Computed values

Ta at the (10-11)[1-210] symmetric tilt grain boundary in hcp Ru, substituting for Ru, 1.52 solute atoms per nm²
functional: PBEsol + Landauer transport
remark: the same calculation in r2SCAN missed its lab check on pure metals' clean boundaries; may not be converged
solute-induced increase in specific grain boundary resistance: 0.072 fΩ m²
area-specific resistance: 0.356 fΩ m²
average electron reflection coefficient: 36.5 %
areal Landauer conductance: 1.027 ×10¹⁵ S/m²

β-ZrF4(100) plus one ZrF4 formula unit, reaction Zr* + 4 F* + Hacac(g) → ZrF3(acac)(g) + HF(g) at the added Zr atom (originally bonded to 6 F), 1.54 nm² supercell
functional: ωB97M-V//r²SCAN+rVV10
remark: r2SCAN+rVV10 missed its lab check on which materials etch
energy change of the overall reaction per etched atom: 1.74 eV

ZnInGaO4 [R3m, rhombohedral], substitutional phosphorus impurity at the oxygen site, ordered model, off-center P at the O site with 3 Ga and 1 Zn neighbors, q = +1, defect density 1e20 cm⁻³, without phonon-carrier scattering, isotropic average
functional: HSE06 (partly with r²SCAN force constants) + T-matrix and Boltzmann transport
remark: the same calculation in r2SCAN missed its lab check on dopants that give free carriers; the defect's scattering is probably a little low; the real, disordered material conducts heat much less well; probably a little high, from the phonon mesh
κL reduction at 300 K: 27 %
Δ(1/κ) at 300 K: 15 m K/kW

amorphous mixed oxide of indium, gallium and zinc in the atomic proportions 2:1:3, O atom (bonded to 1 Ga and 3 Zn; 3.42 Å from the defect) at an O vacancy (charge 0; the missing O was bonded to 1 In and 2 Zn; nearest metals In at 1.2 Å, Zn at 2.3 Å, Zn at 2.4 Å, In at 3.0 Å and Zn at 3.1 Å)
functional: DFT-r2SCAN
remark: not checked against measurements; a learned potential made the glass; includes a lasting rearrangement of the glass; with the core hole its sign may differ
O 1s binding energy shift in the initial-state approximation, relative to the O mean in the pristine film: 0.36 eV
change in the atom's initial-state O 1s binding energy on introducing the defect: 0.31 eV

clean Si(001)-2×1 with a single Ga atom immediately beneath the site, reaction PH3(g) → PH2* + H* (dissociative adsorption) at the two atoms of one dimer (bare Si and bare Si), 2.36 nm² supercell
functional: transition-state theory on RPBE//r²SCAN+rVV10
remark: r2SCAN+rVV10 missed its lab check on barriers; the adsorbed state is at another site
log10 of the rate coefficient in s⁻¹ for crossing the barrier out of the adsorbed state at 400 °C: 7.9
log10 of the rate coefficient in s⁻¹ for crossing the barrier out of the adsorbed state at 600 °C: 8.9
log10 of the rate coefficient in s⁻¹ for crossing the barrier out of the adsorbed state at 800 °C: 9.6
log10 of the rate coefficient in s⁻¹ for crossing the barrier out of the adsorbed state at 1000 °C: 10.1

isolated neutral Li–Zn atom pair, lowest-energy state found, with respect to the isolated atoms
functional: scalar-relativistic r²SCAN
remark: not checked against measurements
interatomic potential at 0.07 Å: 10996.1 eV
interatomic potential at 0.1 Å: 6443.1 eV
interatomic potential at 0.125 Å: 4499.4 eV
interatomic potential at 0.15 Å: 3283.9 eV
interatomic potential at 0.2 Å: 1883.6 eV
interatomic potential at 0.25 Å: 1155.1 eV

epitaxial Nb film lattice-matched in plane to the bare ZrN(100) substrate
functional: RPBE
remark: the same calculation in r2SCAN+rVV10 missed its lab check on wetting
wetting energy per atom for monolayer 1 (relative to unstrained bulk metal, negative if wetting is favorable): 1.15 eV
layer-resolved formation energy per atom, ML 2, relative to unstrained bulk metal: -0.17 eV
layer-resolved formation energy per atom, ML 3, relative to unstrained bulk metal: -0.27 eV
energy per unit area to cover the bare substrate with one monolayer taken from the bulk metal: 1.76 J/m2
Eb per atom at 1 ML vs. free atoms (positive = bound): 5.24 eV

NiCl2(10-14) surface, reaction Ni(CH3)* + Cl* → Ni vacancy + NiCl(CH3)(g) at a top Ni atom (originally bonded to 5 Cl), 1.44 nm² supercell
functional: RPBE//r²SCAN+rVV10
remark: not checked against measurements; another spin state is close in energy; its electronic state is in doubt
E_des of the etch product: 0.82 eV

heterogeneous reaction MoO2Br2(gas) + 5 SiH2Cl2(gas) → MoSi2(solid) + SiBr2(gas) + 2 SiO(gas) + 10 HCl(gas)
functional: r²SCAN+rVV10//rev-vdW-DF2
remark: this method missed its lab check, putting depositions too far uphill
reaction energy (electronic): 10.50 eV
reaction free energy at 200 °C with each gas at 1 bar: 5.93 eV
reaction free energy at 300 °C with each gas at 1 bar: 5.04 eV
reaction free energy at 400 °C with each gas at 1 bar: 4.15 eV

isolated Ir adatom on a monolayer of Ru grown pseudomorphically on Ir(111)
functional: r²SCAN+rVV10
remark: not checked against measurements; the program warned about an electronic state; the added element's arrangement is assumed
lowest-barrier direction's hop activation energy: 0.555 eV

4H-SiC [P63mc], Mg on Si's site next to a vacancy of C, on the hexagonal site of Si and the quasi-cubic site of C, net spin 1 μB at charge +1 and 0 μB at charge 0
functional: r²SCAN + one-dimensional multiphonon theory with HSE06 coupling
remark: near or past the s-wave limit, so it only shows fast capture; such values missed their lab check badly, and real capture can be far faster
direct multiphonon-emission cross section for valence-band hole capture at 300 K, q = 0: 1.4e-14 cm²

cyclo[CCCCHCH(O)CH]* + O* → cyclo[CCCCCH(O)CH]* + OH* on Mo(110)
functional: r²SCAN+rVV10//rev-vdW-DF2
remark: not checked against measurements
energy of reaction with all species adsorbed separately: 0.90 eV

otherwise H-terminated Si(001)-(2×1), reaction SnH4(g) → SnH3* + H* (dissociative adsorption; SnH3 goes to the Ge atom and H to the Si atom) at the two atoms of one dimer (bare Si and bare Ge), 2.36 nm² supercell
functional: r²SCAN+rVV10
d(Sn-Ge) of the new bond, product: 2.61 Å
d(H-Si) of the new bond, product: 1.49 Å

Pt(MeCp)(CH2)(CH3)2 adsorbed on Pt(111)
functional: rev-vdW-DF2
remark: this method missed its lab check
formation energy, ΔE_form, using solid Pt, CH4 gas and H2 gas as references: 7.26 eV

amorphous mixed oxide of indium, gallium and zinc in the atomic proportions 1:3:6, O atom (neighbours Zn at 1.93 Å (which has 4 O), Zn at 2.02 Å (5 O), Zn at 2.05 Å (4 O), In at 2.12 Å (5 O)), sample 3, generated by quenching, no defect introduced
functional: HSE06 ΔSCF on r²SCAN geometries
remark: not checked against measurements; a learned potential made the glass
O 1s core-level shift (CLS) from the mean O binding energy in the pristine film: -0.87 eV

TaP [I41md, tetragonal]
functional: PBEsol + non-self-consistent spin-orbit coupling on rescaled r²SCAN geometries
remark: not checked against measurements
bulk ballistic conductance per unit area along [100] at 300 K: 0.0357 ×10¹⁵ S/m²

OH-terminated a-WO3 (4.1 OH/nm²) as a model for tungsten native oxide, reaction [C4H9S]* + MoCl5 → Cl* + [C4H9S]MoCl4 at a full inhibitor layer of butanethiol (bound by BuSH + OH* → C4H9S* + H2O; 4.1 per nm²), surface cell area 1.46 nm²
functional: r²SCAN+rVV10
remark: an unconfirmed saddle; one patch of a glass that a learned potential made
reacting Mo-S distance at the transition state: 2.86 Å
reacting Cl-W distance at the transition state: 2.74 Å
reacting Mo-Cl distance at the transition state: 2.63 Å

aniline adsorbed on hydroxylated monoclinic ZrO2(-111), with 4.5 bridging OH per nm², non-dissociative adsorption, θ = 0.75 nm⁻²
functional: RPA@PBEsol//r²SCAN+rVV10
remark: not checked against measurements; a bond of the surface opens
adsorption energy, defined as E(adsorbate/surface) − E(surface) − E(free adsorbate): -1.34 eV

first intermediate in the aqueous cleavage of the Si-O bond of Si(OSiH3)(OH)2-OSiH3 (a cluster model of SiO2) by water (helped by H3PO4), 3 further explicit waters, etchant at 1 mol/L, associative path; at this point: adduct
functional: ωB97M-V/SMD//B3LYP-D4
Si(central)–O(leaving) Wiberg index: 0.60
IAO charge on the central Si atom: 1.87 e
IAO charge on the leaving O: -1.02 e

mixed OH- and H-terminated Ge(100)-(2×1), one of each on every dimer, OH all on one side of the dimer row, reaction O-H* + Ti(OiPr)4 → O-Ti(OiPr)3* + iPrOH (first ligand exchange), 1.28 nm² supercell
functional: HSE06-D3(BJ)//r²SCAN+rVV10
remark: r2SCAN+rVV10 missed its lab check on barriers
overall energy barrier including desorption (largest rise from any state to a later one): 0.39 eV

InSb [F-43m, cubic], substitutional Ge on the In site at the (111) intrinsic stacking fault, net charge +1, measured from its energy in the bulk on whichever side of the polar fault is lower in energy
functional: r²SCAN (VASP)
remark: not checked against measurements; uncertain by about 0.005 eV from the potential step across the fault
site energy at 0.5 Å from the fault center toward the cation face (hexagonal stacking): 0.013 eV
E_site (hexagonal stacking, 3.3 Å from the fault midplane toward the anion face): 0.024 eV
site energy ΔE in a cubic stacking environment, 4.3 Å from the centre of the planar defect towards the cation-terminated face: 0.006 eV
relative energy of the site in a cubic-stacked layer 7.1 Å from the fault centre towards the anion-terminated face: 0.013 eV

isolated neutral He–Ca atom pair, classical trajectories on the repulsive branch of the lowest potential curve found, at the stated c.m. energy
functional: scalar-relativistic PBE0
remark: not checked against measurements
σm at 100 eV: 1.31 Å²
σm at 300 eV: 0.585 Å²
σm at 1000 eV: 0.207 Å²
σm at 3000 eV: 0.0619 Å²

adsorbed cyclic CH(SiH2)CHCHCHCH on the CoSi(100) surface exposing both Co and Si
functional: rev-vdW-DF2
Si-C bond length of the adsorbed species: 1.90 Å
d_max(C-C) within the adsorbate: 1.55 Å

Ti(N(CH3)2)4* on Al-terminated Al3Ti(110)
functional: rev-vdW-DF2
remark: this method missed its lab check
energy of adsorption (negative = exothermic): -1.54 eV
E_form using solid Ti and CH4, NH3 and H2 gases as references: 4.26 eV